compound	symmetry	case	theory	result
trigonal FrAg₃S₂	No. 164	-	PBEsol	Debye temperature from elastic constants 123.3 K
cubic Rb₂AsAgCl₆	No. 225	lattice parameters set to Rb₂ScAgCl₆ values	HSE06	computed direct band gap 3.300 eV